We ran HSE06 on Pb₂SnSSeTe (Amm2) (remark: doubtful: the cell and its end members may not have kept one structure) and found that its mixing energy relative to Pb₃SSeTe and Sn₃SSeTe in the I4mm structure is -1.752 meV atom⁻¹. We ran r2SCAN+SOC on Sn5PbS2Se2Te2 (Amm2) (remark: doubtful: the cell and its end members may not have kept one structure) and found that its mixing energy relative to Pb₃SSeTe and Sn₃SSeTe in the I4mm structure is -4.156 meV atom⁻¹.